Calculated properties

[r2SCAN meta-GGA] Ba3Pt8Sn (R3m): Fermi-level DOS including spin-orbit effects = 0.47 per eV per atom
[r2SCAN meta-GGA] Cr3Pd12In (P4/mmm): net magnetization = 0.00 Bohr magnetons per atom
[r2SCAN+rVV10 shifted to the HSE06 gap] Na2Ag2HgCl6 (C2/m): direct optical absorption onset E_onset at 1 μm⁻¹ = 3.36 eV, calculated absorption onset relative to the band gap = 0.44 eV, direct optical absorption onset E_onset at 10 μm⁻¹ = 3.67 eV, absorption coefficient at 589 nm from direct transitions = 0.00 per μm, ideal solar conversion efficiency of a 0.5 micron thick PV cell without phonon-assisted absorption = 1.8 %
[r2SCAN meta-GGA] FeNi4 (Immm): electric field gradient V_zz at Fe = -2.82 ×10²¹ V/m², Fe quadrupolar asymmetry parameter η_Q = 0.27
[r2SCAN meta-GGA] WMo5 (Cmmm): Fermi-level DOS including spin-orbit effects = 0.50 per eV per atom
[r2SCAN meta-GGA] CaMgIr2Ga2 (P-3m1): hyperbolic window width = 0.00 eV, mean imaginary part of the interband dielectric function from 800 to 2500 nm = 26
[r2SCAN meta-GGA] HfTiNi2Sn2 (Pm): per-atom electron population of the occupied Hf(5d) states = 3.1, centre of gravity of the occupied Hf 5d states with respect to the top of the valence band = -2.22 eV, per-atom electron population of the occupied Ti(3d) states = 2.9, centre of gravity of the occupied Ti 3d states with respect to the top of the valence band = -1.52 eV, per-atom electron population of the occupied Ni(3d) states = 8.8, centre of gravity of the occupied Ni 3d states with respect to the top of the valence band = -2.17 eV
[r2SCAN meta-GGA] ZrNi2Cu (Pmmn): formation energy = -0.32 eV atom⁻¹